Relaxed structures from a DFT study of these cases:
- C on O's site with added H near the interface of amorphous HfO2 on amorphous InGaZn4O7
- C on O's site near the interface of amorphous HfO2 on amorphous InGaZn4O7

They can include metastable forms and reference structures, such as a clean host or a free molecule. Learned potentials proposed many of the starting structures, and made any amorphous part.

A periodic cell (CGa11HHf40In11O156Zn44, charge +5), relaxed in r2SCAN:
264
Lattice="11 0 0 0 11 0 0 0 26.5684" pbc="T T T"
O 4.387 8.575 0.157
O 10.921 7.147 0.541
O 2.929 6.48 0.618
O 9.697 9.549 0.788
In 1.449 2.499 0.855
O 6.759 8.99 0.954
Zn 0.168 10.801 0.999
Zn 7.298 7.118 1.059
O 6.149 5.552 1.298
Zn 2.765 8.379 1.293
O 1.219 4.481 1.409
Zn 5.816 1.806 1.461
In 7.979 10.562 1.517
O 1.79 9.942 1.616
O 5.098 10.985 1.558
Zn 4.376 6.017 1.898
O 10.804 1.578 2
Zn 10.061 8.033 2.08
Zn 3.259 0.04 2.235
O 7.732 1.475 2.231
O 2.554 1.848 2.529
Zn 5.542 9.206 2.507
O 5.291 3.231 2.631
Ga 9.239 2.365 2.728
O 8.805 4.125 2.691
Zn 6.833 4.322 2.675
O 8.412 7.24 2.79
O 4.234 7.868 2.763
Zn 1.491 5.189 3.102
O 3.401 5.5 3.638
O 7.023 10.012 3.618
Zn 0.894 1.835 3.731
In 3.65 3.216 3.799
O 10.179 9.12 3.9
O 0.121 6.284 3.978
In 8.948 5.672 4.127
O 3.911 10.61 4.117
Zn 5.716 0.259 4.432
O 1.618 3.545 4.417
Ga 3.623 7.231 4.376
Zn 8.123 8.624 4.361
O 9.848 1.859 4.478
O 6.945 4.863 4.609
O 2.118 8.335 4.665
Zn 10.041 10.917 4.678
Ga 0.323 7.936 4.787
O 1.148 0.283 5.184
O 4.928 2.176 5.207
Ga 2.627 10.044 5.243
Zn 0.7 4.79 5.601
Zn 6.312 3.419 5.655
O 8.075 7.206 5.721
O 4.83 7.449 5.728
Zn 6.319 6.266 5.781
O 9.749 4.909 5.968
Zn 9.42 2.97 6.098
O 8.932 10.549 6.216
O 5.929 10.862 6.416
O 10.899 7.953 6.574
Ga 1.078 1.317 6.728
O 1.966 5.733 6.768
Zn 5.183 9.06 6.753
Zn 4.536 1.261 6.86
O 7.661 2.405 6.908
O 0.238 2.887 6.933
Ga 7.588 0.476 7.018
O 3.197 9.647 6.983
O 5.546 4.819 7.182
Zn 3.671 5.205 7.439
In 9.268 6.554 7.387
Zn 10.051 9.556 7.439
O 2.725 1.217 7.565
Zn 1.329 7.285 7.824
O 0.257 0.117 7.979
Zn 1.003 4.24 8.121
O 5.995 8.38 8.438
Ga 2.378 10.462 8.521
O 5.223 1.88 8.628
O 7.845 5.408 8.648
O 10.938 5.843 8.623
In 6.627 3.481 8.662
O 7.608 0.019 8.809
O 9.333 8.322 8.755
O 2.746 4.022 8.917
O 3.827 6.623 9.025
In 6.008 6.344 9.114
O 1.536 8.799 9.102
Zn 3.322 2.223 9.337
Zn 4.042 8.444 9.276
Zn 5.707 0.245 9.572
Ga 0.165 0.952 9.635
O 4.008 10.269 9.649
O 0.124 2.874 9.715
In 7.634 9.017 9.788
O 1.907 0.678 10.036
H 8.328 5.568 9.966
O 5.408 4.557 10.189
Ga 10.633 5.589 10.413
Zn 8.105 0.971 10.527
O 7.382 2.741 10.608
In 3.38 5.196 10.568
C 10.716 3.608 10.684
In 0.069 8.77 10.677
O 9.949 0.3 10.804
O 8.788 5.618 10.934
O 6.633 7.424 10.915
O 6.788 10.638 11.223
O 3.87 2.007 11.259
O 0.569 6.822 11.341
O 9.089 8.649 11.424
Zn 5.574 3.02 11.611
In 3.261 10.919 11.649
O 10.173 3.104 11.713
Zn 8.254 3.955 11.838
O 1.517 9.696 12.045
O 2.086 4.527 12.087
O 3.829 6.609 12.105
Zn 8.3 7.043 12.344
Ga 5.38 7.643 12.254
Zn 2.404 2.631 12.423
O 4.397 9.184 12.353
Zn 10.367 1.226 12.523
Zn 2.637 8.137 12.581
Zn 8.559 9.996 12.64
Zn 0.795 5.884 13.106
Zn 5.88 10.781 13.067
O 5.033 4.07 13.175
O 1.007 1.494 13.393
O 6.349 1.812 13.515
O 4.061 0.501 13.606
O 8.838 0.802 13.563
Zn 3.427 5.152 13.564
O 6.422 6.99 13.629
O 8.048 4.013 13.723
O 9.588 6.428 13.71
Zn 0.948 10.428 13.837
O 1.533 7.526 14.017
O 7.129 9.538 13.966
O 10.121 9.726 14.012
Zn 6.324 5.05 14.197
O 2.879 3.006 14.306
Ga 7.998 2.229 14.375
Zn 10.523 7.934 14.535
Hf 4.748 2.388 14.623
O 0.357 4.694 14.565
Hf 0.985 2.861 15.101
Hf 9.412 5.026 15.228
O 3.217 5.912 15.291
Zn 3.913 10.486 15.328
O 9.675 2.944 15.395
O 1.985 10.075 15.406
Hf 8.586 10.34 15.395
Hf 6.688 7.933 15.524
O 7.463 5.779 15.663
O 4.401 8.62 15.808
O 5.243 3.993 15.914
Hf 2.426 7.779 15.922
O 8.701 8.221 15.9
O 7.753 1.26 16.022
O 4.858 1.06 16.157
O 0.439 8.13 16.322
O 0.502 1.49 16.453
O 6.84 9.828 16.518
O 2.07 3.488 16.721
O 9.859 10.649 16.82
Hf 3.542 4.783 16.957
O 9.86 5.826 17.051
O 5.807 6.994 17.103
Hf 9.44 1.941 17.302
Hf 1.108 10.549 17.26
Hf 6.238 0.493 17.493
Hf 6.711 5.069 17.47
O 8.088 3.649 17.636
Hf 9.997 7.771 17.618
O 3.092 6.611 17.684
O 2.573 9.03 17.727
O 2.403 0.796 18.117
O 10.592 3.476 18.124
Hf 4.46 8.179 18.081
O 5.009 4.498 18.449
Hf 1.306 2.396 18.476
O 5.1 10.114 18.535
O 7.988 0.884 18.649
O 10.703 0.987 18.697
O 8.551 8.745 18.714
O 0.066 9.361 18.689
O 7.821 6.104 18.789
O 2.497 4.042 19.131
Hf 9.497 4.903 19.125
O 5.481 1.723 19.159
O 0.324 6.83 19.211
Hf 9.467 10.564 19.532
O 5.584 7.6 19.738
Hf 4.351 3.386 20.065
Hf 4.438 0.014 20.24
Hf 1.724 5.633 20.231
O 8.727 3.451 20.295
Hf 7.693 7.719 20.258
Hf 1.166 8.781 20.284
O 2.517 10.303 20.386
O 0.988 2.127 20.549
O 2.757 7.475 20.536
Hf 7.289 1.956 20.565
O 10.943 4.658 20.665
O 9.077 1.01 20.994
O 3.553 1.682 21.016
O 8.974 6.362 20.959
O 0.08 10.393 21.04
O 6.035 3.576 21.073
O 8.693 9.356 21.078
O 6.259 0.318 21.208
O 3.612 5.025 21.209
Hf 10.283 2.662 21.464
Hf 4.685 7.405 21.579
O 4.598 9.508 21.711
Hf 1.755 0.667 21.795
O 0.072 8.005 21.976
O 6.702 8.168 22.123
O 1.377 5.9 22.312
Hf 10.147 5.924 22.52
O 5.851 5.969 22.518
O 7.565 2.391 22.659
Hf 9.85 9.88 22.7
Hf 6.249 10.114 22.835
O 10.98 1.17 22.864
O 1.854 9.711 22.948
O 1.758 3.297 22.982
Hf 6.53 4.124 23.047
O 10.242 3.899 23.075
Hf 2.985 4.712 23.158
O 3.58 7.251 23.289
Hf 1.564 7.73 23.426
O 8.258 5.447 23.516
O 8.142 10.745 23.453
O 4.636 3.514 23.649
O 8.941 8.13 23.63
O 2.451 1.016 23.739
Hf 7.122 7.136 23.996
O 5.619 0.558 24.191
Hf 0.565 2.461 24.458
O 10.992 6.708 24.481
O 5.856 8.814 24.524
Hf 7.757 1.437 24.594
O 10.828 9.644 24.583
Hf 4.033 1.927 24.895
Zn 9.143 4.07 24.872
O 2.482 5.711 24.85
Hf 1.866 10.435 24.919
O 9.557 2.003 24.971
O 7.217 3.5 24.986
O 5.62 6.037 25.142
O 2.188 8.431 25.261
Hf 3.969 7.166 25.406
O 2.384 2.926 25.606
Hf 9.866 8.123 25.56
O 10.961 4.104 25.66
O 3.628 0.05 25.81
O 8.132 7.17 25.858
O 0.829 0.873 26.003
Hf 5.482 10.167 26.122
O 7.234 0.333 26.238
Zn 5.939 4.391 26.245
Hf 1.06 5.665 26.342
O 5.116 2.613 26.4

A periodic cell (CGa11HHf40In11O156Zn44, charge +4, net moment 1 μB), relaxed in r2SCAN:
264
Lattice="11 0 0 0 11 0 0 0 26.5684" pbc="T T T"
O 4.392 8.572 0.148
O 10.926 7.137 0.531
O 2.939 6.473 0.617
O 9.704 9.538 0.78
In 1.454 2.497 0.858
O 6.76 8.989 0.95
Zn 0.168 10.797 1.003
Zn 7.302 7.118 1.059
O 6.156 5.549 1.29
Zn 2.786 8.369 1.309
O 1.229 4.48 1.408
Zn 5.821 1.804 1.464
In 7.989 10.555 1.52
O 5.106 10.983 1.543
O 1.806 9.94 1.579
Zn 4.383 5.995 1.903
O 10.808 1.574 1.992
Zn 10.075 8.017 2.081
Zn 3.267 0.039 2.226
O 7.738 1.477 2.213
O 2.561 1.842 2.524
Zn 5.548 9.209 2.514
O 5.28 3.242 2.61
Ga 9.242 2.366 2.723
O 8.808 4.126 2.667
Zn 6.834 4.317 2.675
O 8.41 7.244 2.774
O 4.252 7.856 2.76
Zn 1.49 5.189 3.109
O 3.406 5.493 3.634
O 7.034 10.019 3.606
Zn 0.898 1.825 3.727
In 3.658 3.208 3.807
O 0.112 6.314 3.923
O 10.189 9.128 3.88
In 8.956 5.672 4.105
O 3.927 10.601 4.096
Zn 5.729 0.258 4.443
O 1.618 3.54 4.398
Ga 3.639 7.22 4.379
Zn 8.135 8.632 4.356
O 9.848 1.864 4.471
O 6.954 4.852 4.605
O 2.138 8.338 4.639
Zn 10.043 10.921 4.67
Ga 0.343 7.945 4.761
O 1.156 0.28 5.17
O 4.943 2.162 5.202
Ga 2.644 10.045 5.232
Zn 0.718 4.753 5.616
Zn 6.327 3.411 5.67
O 8.088 7.2 5.695
O 4.843 7.438 5.733
Zn 6.333 6.254 5.786
O 9.768 4.913 5.945
Zn 9.415 2.972 6.1
O 8.932 10.53 6.198
O 5.935 10.839 6.42
O 10.944 7.971 6.555
Ga 1.077 1.312 6.719
O 1.994 5.72 6.743
Zn 5.19 9.036 6.788
Zn 4.538 1.241 6.857
O 7.665 2.392 6.913
O 0.245 2.891 6.918
Ga 7.596 0.463 7.012
O 3.215 9.653 6.97
O 5.576 4.802 7.199
In 9.329 6.589 7.331
Zn 3.691 5.187 7.44
Zn 10.063 9.562 7.432
O 2.722 1.215 7.554
Zn 1.364 7.268 7.806
O 0.263 0.111 7.976
Zn 1.009 4.226 8.135
O 5.987 8.36 8.49
Ga 2.395 10.473 8.509
O 5.195 1.835 8.643
O 7.856 5.395 8.596
O 10.96 5.844 8.605
In 6.579 3.427 8.677
O 9.318 8.301 8.703
O 7.612 0.011 8.807
O 2.756 4.005 8.917
O 3.819 6.593 9.022
O 1.602 8.779 9.096
In 5.999 6.346 9.188
Zn 3.958 8.419 9.291
Zn 3.311 2.204 9.353
H 8.291 5.464 9.527
Zn 5.714 0.197 9.575
Ga 0.162 0.949 9.636
O 0.14 2.87 9.708
O 4.007 10.254 9.66
In 7.656 9.011 9.78
O 1.909 0.672 10.032
O 5.407 4.552 10.204
Ga 10.629 5.596 10.404
Zn 8.102 0.983 10.517
O 7.375 2.749 10.624
In 3.363 5.183 10.574
C 10.748 3.614 10.682
In 0.134 8.776 10.678
O 9.942 0.332 10.814
O 8.836 5.607 10.907
O 6.687 7.412 10.999
O 6.814 10.631 11.239
O 3.861 2.013 11.286
O 0.601 6.817 11.338
O 9.143 8.689 11.383
Zn 5.589 3.002 11.642
O 10.206 3.117 11.716
In 3.272 10.927 11.655
Zn 8.274 4.013 11.813
O 2.1 4.529 12.12
O 3.824 6.63 12.082
O 1.538 9.712 12.073
Zn 8.438 7.023 12.204
Ga 5.387 7.654 12.292
O 4.413 9.204 12.378
Zn 10.349 1.246 12.525
Zn 2.401 2.632 12.452
Zn 2.65 8.149 12.603
Zn 8.545 9.997 12.62
Zn 0.818 5.884 13.096
Zn 5.868 10.766 13.072
O 5.018 4.061 13.194
O 0.986 1.505 13.42
O 6.337 1.808 13.518
O 4.051 0.505 13.642
O 8.832 0.809 13.589
Zn 3.452 5.192 13.566
O 8.035 4.027 13.717
O 9.548 6.465 13.72
O 6.198 6.988 13.784
Zn 0.934 10.449 13.851
O 1.53 7.534 14.031
O 7.128 9.517 13.959
O 10.107 9.733 14.012
Zn 6.306 5.055 14.218
O 2.865 3.003 14.341
Ga 7.984 2.248 14.37
Zn 10.521 7.947 14.522
Hf 4.735 2.387 14.63
O 0.336 4.713 14.554
Hf 0.964 2.882 15.106
Hf 9.392 5.052 15.216
O 3.196 5.921 15.303
O 9.651 2.971 15.412
O 1.959 10.072 15.434
Hf 8.557 10.35 15.377
Zn 3.883 10.505 15.365
Hf 6.644 7.936 15.561
O 7.456 5.775 15.696
O 5.236 3.999 15.93
Hf 2.392 7.779 15.949
O 8.675 8.23 15.923
O 4.349 8.644 15.892
O 7.729 1.278 16.026
O 4.834 1.082 16.188
O 0.404 8.129 16.326
O 0.481 1.508 16.456
O 6.809 9.85 16.507
O 2.037 3.514 16.736
O 9.834 10.673 16.8
Hf 3.529 4.785 16.958
O 9.856 5.822 17.059
O 5.766 6.989 17.135
Hf 9.423 1.94 17.3
Hf 1.063 10.558 17.268
Hf 6.223 0.5 17.499
Hf 6.694 5.068 17.484
Hf 9.941 7.776 17.601
O 8.065 3.644 17.692
O 3.058 6.598 17.703
O 2.499 9.011 17.802
O 2.38 0.796 18.107
O 10.571 3.468 18.144
Hf 4.412 8.177 18.121
Hf 1.293 2.398 18.476
O 4.991 4.499 18.463
O 5.079 10.114 18.542
O 7.976 0.888 18.656
O 10.695 0.977 18.692
O 8.509 8.765 18.717
O 0.01 9.361 18.677
O 7.822 6.123 18.782
O 2.49 4.029 19.147
Hf 9.479 4.898 19.131
O 5.473 1.723 19.174
O 0.351 6.853 19.226
Hf 9.45 10.566 19.54
O 5.586 7.605 19.75
Hf 4.344 3.383 20.074
Hf 1.728 5.639 20.222
Hf 1.173 8.774 20.23
Hf 4.445 0.012 20.256
O 8.721 3.465 20.33
Hf 7.687 7.723 20.261
O 2.526 10.3 20.388
O 0.988 2.116 20.548
O 2.78 7.482 20.521
Hf 7.288 1.963 20.568
O 10.946 4.662 20.659
O 9.08 1.021 20.994
O 3.554 1.676 21.034
O 8.979 6.365 20.951
O 0.088 10.383 21.026
O 6.033 3.578 21.076
O 8.693 9.358 21.087
O 6.276 0.311 21.207
O 3.619 5.031 21.21
Hf 10.291 2.665 21.465
Hf 4.69 7.407 21.587
O 4.606 9.511 21.727
Hf 1.755 0.655 21.795
O 0.084 8.01 21.963
O 6.708 8.165 22.126
O 1.385 5.905 22.303
Hf 10.154 5.928 22.513
O 5.855 5.967 22.518
O 7.555 2.385 22.665
Hf 9.87 9.873 22.696
Hf 6.272 10.113 22.838
O 10.981 1.164 22.861
O 1.759 3.299 22.978
O 1.859 9.72 22.958
O 10.248 3.903 23.073
Hf 6.533 4.123 23.051
Hf 2.987 4.713 23.155
O 3.58 7.248 23.291
Hf 1.566 7.737 23.418
O 8.264 5.445 23.509
O 8.162 10.745 23.455
O 4.638 3.514 23.647
O 8.951 8.123 23.624
O 2.442 1.02 23.747
Hf 7.129 7.132 23.997
O 5.631 0.557 24.186
Hf 0.576 2.451 24.458
O 0 6.706 24.47
O 5.876 8.815 24.522
Hf 7.766 1.434 24.596
O 10.836 9.637 24.582
Hf 4.039 1.923 24.892
Zn 9.155 4.069 24.867
O 2.49 5.698 24.852
Hf 1.874 10.431 24.932
O 9.566 2.004 24.966
O 7.229 3.502 24.988
O 5.624 6.033 25.136
O 2.191 8.421 25.258
Hf 3.969 7.157 25.408
O 2.393 2.92 25.609
Hf 9.872 8.117 25.559
O 10.972 4.098 25.656
O 3.64 0.047 25.801
O 8.138 7.165 25.855
O 0.831 0.87 26.001
Hf 5.495 10.163 26.122
O 7.251 0.322 26.232
Zn 5.95 4.386 26.248
Hf 1.07 5.658 26.343
O 5.131 2.604 26.389

A periodic cell (CGa11HHf40In11O156Zn44, charge +5), relaxed in r2SCAN:
264
Lattice="11 0 0 0 11 0 0 0 26.5684" pbc="T T T"
O 4.387 8.577 0.159
O 10.924 7.147 0.54
O 2.928 6.483 0.618
O 9.699 9.548 0.786
In 1.445 2.502 0.855
O 6.762 8.989 0.946
Zn 0.168 10.802 1
Zn 7.296 7.114 1.053
O 6.144 5.549 1.303
Zn 2.761 8.381 1.289
O 1.22 4.484 1.411
Zn 5.82 1.801 1.458
In 7.981 10.561 1.512
O 1.787 9.943 1.621
O 5.097 10.982 1.558
Zn 4.372 6.021 1.895
O 10.803 1.578 2.005
Zn 10.062 8.03 2.076
Zn 3.258 0.043 2.232
O 7.735 1.472 2.231
O 2.553 1.851 2.527
Zn 5.544 9.202 2.494
Ga 9.237 2.366 2.73
O 5.302 3.212 2.651
O 8.8 4.125 2.687
Zn 6.829 4.32 2.677
O 8.409 7.241 2.782
O 4.234 7.87 2.762
Zn 1.484 5.191 3.106
O 3.398 5.5 3.636
O 7.019 10.012 3.611
Zn 0.894 1.833 3.73
In 3.648 3.216 3.798
O 10.174 9.128 3.894
O 0.115 6.298 3.967
In 8.951 5.673 4.114
O 3.9 10.63 4.122
Zn 8.124 8.627 4.346
Zn 5.712 0.249 4.428
O 1.614 3.545 4.412
Ga 3.619 7.231 4.371
O 9.838 1.868 4.484
O 6.946 4.859 4.618
O 2.121 8.345 4.654
Zn 10.031 10.924 4.676
Ga 0.328 7.947 4.774
O 1.136 0.288 5.186
O 4.912 2.192 5.229
Ga 2.619 10.052 5.245
Zn 0.705 4.768 5.616
Zn 6.316 3.412 5.651
O 8.076 7.205 5.702
O 4.823 7.444 5.726
Zn 6.316 6.273 5.768
O 9.748 4.917 5.96
Zn 9.409 2.977 6.104
O 8.923 10.557 6.212
O 5.92 10.857 6.411
O 10.922 7.98 6.566
Ga 1.059 1.323 6.732
O 1.962 5.734 6.771
Zn 5.17 9.055 6.754
Zn 4.51 1.239 6.854
O 7.645 2.407 6.921
O 0.236 2.905 6.926
Ga 7.576 0.472 7.02
O 3.19 9.652 6.983
O 5.559 4.85 7.227
In 9.313 6.595 7.339
Zn 3.662 5.205 7.45
Zn 10.047 9.575 7.444
O 2.703 1.212 7.569
Zn 1.333 7.284 7.838
O 0.234 0.134 7.984
Zn 0.986 4.246 8.15
O 5.979 8.359 8.427
Ga 2.372 10.463 8.527
O 5.186 1.845 8.631
O 7.853 5.383 8.611
O 10.921 5.852 8.626
In 6.569 3.431 8.677
O 9.283 8.311 8.699
O 7.597 0.016 8.81
O 2.742 4.018 8.921
O 3.79 6.624 9.036
In 5.974 6.334 9.123
O 1.517 8.811 9.104
Zn 4.038 8.439 9.292
Zn 3.297 2.214 9.35
Zn 5.702 0.227 9.587
Ga 0.158 0.959 9.646
H 8.26 5.472 9.554
O 0.124 2.879 9.709
O 3.999 10.262 9.656
In 7.629 9.005 9.78
O 1.901 0.674 10.043
O 5.397 4.55 10.186
Ga 10.579 5.606 10.428
Zn 8.102 0.967 10.536
O 7.374 2.738 10.607
In 3.358 5.196 10.58
C 10.72 3.614 10.685
In 0.103 8.771 10.719
O 9.946 0.302 10.814
O 8.791 5.627 10.947
O 6.617 7.426 10.891
O 6.789 10.629 11.225
O 3.871 2.005 11.267
O 0.598 6.812 11.33
O 9.105 8.648 11.399
Zn 5.585 3.006 11.637
O 10.186 3.1 11.712
In 3.27 10.919 11.661
Zn 8.262 4 11.814
O 2.093 4.521 12.109
O 3.842 6.605 12.111
O 1.537 9.696 12.067
Zn 8.351 7.003 12.305
Ga 5.395 7.639 12.256
Zn 2.409 2.626 12.436
O 4.41 9.181 12.358
Zn 10.365 1.236 12.53
Zn 2.66 8.135 12.608
Zn 8.569 9.976 12.638
Zn 0.789 5.884 13.105
Zn 5.886 10.776 13.073
O 5.038 4.071 13.185
O 1.009 1.491 13.403
O 6.351 1.811 13.51
O 4.069 0.497 13.614
O 8.837 0.794 13.565
Zn 3.433 5.153 13.573
O 6.436 6.987 13.626
O 8.059 4.007 13.717
O 9.612 6.433 13.727
Zn 0.951 10.438 13.852
O 1.542 7.523 14.026
O 7.138 9.534 13.964
O 10.127 9.723 14.007
Zn 6.343 5.051 14.186
O 2.888 2.997 14.318
Ga 8.004 2.23 14.367
Zn 10.534 7.939 14.549
Hf 4.757 2.39 14.634
O 0.37 4.692 14.574
Hf 0.993 2.86 15.109
Hf 9.422 5.022 15.227
O 3.225 5.911 15.3
Zn 3.917 10.484 15.335
O 9.688 2.937 15.395
O 1.99 10.075 15.416
Hf 8.588 10.344 15.392
Hf 6.701 7.928 15.519
O 7.473 5.777 15.662
O 4.402 8.618 15.813
O 5.251 3.99 15.924
Hf 2.431 7.776 15.931
O 8.708 8.224 15.904
O 7.755 1.264 16.02
O 4.861 1.058 16.164
O 0.445 8.135 16.334
O 0.515 1.491 16.465
O 6.843 9.829 16.514
O 2.078 3.488 16.73
O 9.866 10.657 16.813
Hf 3.55 4.783 16.964
O 9.868 5.824 17.052
O 5.816 6.994 17.1
Hf 9.447 1.938 17.301
Hf 1.113 10.547 17.268
Hf 6.245 0.491 17.494
Hf 6.717 5.068 17.467
O 8.096 3.649 17.638
Hf 9.997 7.768 17.621
O 3.1 6.61 17.693
O 2.579 9.028 17.737
O 2.411 0.792 18.129
O 10.598 3.473 18.128
Hf 4.47 8.18 18.079
Hf 1.312 2.394 18.48
O 5.017 4.501 18.456
O 5.11 10.113 18.538
O 7.992 0.884 18.65
O 10.707 0.984 18.701
O 8.552 8.747 18.716
O 0.065 9.36 18.692
O 7.83 6.106 18.785
O 2.501 4.041 19.138
Hf 9.501 4.9 19.124
O 5.484 1.724 19.161
O 0.327 6.828 19.215
Hf 9.47 10.563 19.535
O 5.588 7.594 19.739
Hf 4.356 3.386 20.067
Hf 4.437 0.014 20.238
Hf 1.726 5.633 20.234
O 8.728 3.45 20.297
Hf 7.695 7.718 20.258
Hf 1.168 8.781 20.286
O 2.517 10.303 20.391
O 2.755 7.474 20.546
Hf 7.291 1.955 20.565
O 0.988 2.126 20.553
O 10.944 4.658 20.67
O 9.078 1.009 20.998
O 3.554 1.682 21.018
O 8.974 6.361 20.962
O 0.082 10.392 21.043
O 6.038 3.574 21.077
O 8.694 9.355 21.081
O 6.257 0.32 21.212
O 3.618 5.028 21.213
Hf 10.284 2.661 21.465
Hf 4.686 7.401 21.579
O 4.6 9.505 21.707
Hf 1.756 0.668 21.796
O 0.073 8.004 21.978
O 6.703 8.166 22.124
O 1.379 5.898 22.315
Hf 10.15 5.921 22.519
O 5.852 5.967 22.524
O 7.569 2.39 22.662
Hf 9.85 9.88 22.701
Hf 6.248 10.112 22.833
O 10.981 1.169 22.867
O 1.762 3.297 22.984
Hf 6.533 4.122 23.049
O 1.856 9.711 22.951
O 10.245 3.896 23.078
Hf 2.989 4.712 23.16
O 3.583 7.253 23.291
Hf 1.567 7.729 23.426
O 8.26 5.444 23.518
O 8.141 10.742 23.455
O 8.941 8.129 23.631
O 2.451 1.017 23.743
O 4.638 3.513 23.653
Hf 7.123 7.134 23.996
O 5.618 0.555 24.193
Hf 0.566 2.462 24.458
O 10.995 6.707 24.481
O 5.854 8.812 24.524
Hf 7.759 1.436 24.593
O 10.828 9.645 24.585
Hf 4.031 1.927 24.897
Zn 9.144 4.069 24.875
O 2.486 5.711 24.851
Hf 1.864 10.435 24.92
O 9.557 2.003 24.973
O 7.216 3.498 24.99
O 5.622 6.038 25.148
O 2.188 8.431 25.263
Hf 3.972 7.168 25.405
O 2.384 2.927 25.608
Hf 9.867 8.121 25.558
O 10.961 4.102 25.664
O 3.627 0.051 25.813
O 8.135 7.165 25.858
O 0.829 0.874 26.006
Hf 5.481 10.168 26.118
O 7.231 0.337 26.24
Zn 5.937 4.389 26.245
Hf 1.062 5.666 26.341
O 5.111 2.614 26.406
